| Crystal | Space group | Case | Functional | Computed energy gap [eV] |
|---|---|---|---|---|
| monoclinic Au5Zn2 intermetallic | #15 | (0 0 1) surface, d_slab = 11.0 Å | DFT (PBEsol) | 0.00 |
| IrO2 (iridium dioxide) | - | (100)-oriented film, ~9 Å thick, outermost O replaced by Se | DFT (r2SCAN) | 0.00 |
| YSc2Ni3 intermetallic | - | (110)-oriented film, thickness t ≈ 9 Å | DFT (r2SCAN) | 0.00 |
| orthorhombic calcium magnesium sulfide (CaMgS2) | #63 | (0 0 1) surface, d_slab = 10.9 Å | rev-vdW-DF2 | 2.99 |
| Nb2RhAl3 | P63/mmc | - | LDA (VWN) | 0.00 |
| hexagonal Mg3Y3RhAgZn | #174 | - | DFT (LDA) | 0.00 |
| tetragonal cadmium mercury sulfide (CdHgS2) | #115 | (1 0 0) surface, d_slab = 14.5 Å | DFT (r2SCAN) | 1.08 |
| monoclinic HfZrS2Te2 | #10 | freestanding sheet, 3 layers thick | optB88-vdW | 0.00 |